Formula  System  Method  Remark  Initial-state O 1s core-level binding energy shift relative to the O average in the defect-free film [eV]  Initial-state chemical shift of the O 1s XPS binding energy from the same atom's defect-free value [eV]
InGaZnO4 (amorphous, low density, 5.53 g/cm³)  O atom (bonded to 1 In, 2 Ga and 1 Zn; 2.67 Å from the defect) at an O vacancy (charge +2; the missing O was bonded to 2 In and 2 Ga; nearest metals In at 2.3 Å, Ga at 2.5 Å, In at 2.6 Å, Ga at 3.0 Å and Ga at 3.3 Å)  r2SCAN  not checked against measurements; a learned potential made the glass; without the cell's charged background, about 0.2 eV higher per unit of positive charge; with the core hole its sign may differ  1.15  0.29